DFT results

Formula, Space group, Theory, Remark, Highest zone-center phonon frequency [cm⁻¹]
Ag2AlBO4, I-4, DFT (PBEsol), without LO-TO splitting, 893